First-principles data

NaLiZrF<sub>6</sub> [No. 149] by PET-MAD-S 1.6 (machine-learned potential) -> bulk modulus 35 GPa
NaIH<sub>6</sub> [No. 166] by HSE06 -> bulk modulus 10 GPa
TiSiC<sub>2</sub> [No. 115] by PET-MAD-S 1.6 (machine-learned potential) -> bulk modulus 189 GPa
Cu3AlS4 [I-42m] by MACE-MPA-0 (machine-learned potential) -> bulk modulus 76 GPa
RhAlCl<sub>6</sub> [No. 5] by LDA -> bulk modulus 30 GPa
TiMo<sub>2</sub>Se<sub>6</sub> [No. 156] by rVV10 -> bulk modulus 47 GPa
GaY<sub>2</sub>Ag [No. 225] by PET-OMAD-S (machine-learned potential) -> bulk modulus 67 GPa
Mg<sub>3</sub>RhCu<sub>2</sub> [No. 164] by PBEsol -> bulk modulus 92 GPa
TaNbAsBi [No. 25] by PET-OMAD-S (machine-learned potential) -> bulk modulus 141 GPa
TlPbGaF<sub>6</sub> [No. 143] by PET-MAD-S 1.6 (machine-learned potential) -> bulk modulus 17 GPa
YSc<sub>2</sub>InN<sub>4</sub> [No. 47] by PET-OMAD-S (machine-learned potential) -> bulk modulus 184 GPa
Ta<sub>3</sub>AgAu<sub>2</sub> [No. 12] by HSEsol -> bulk modulus 212 GPa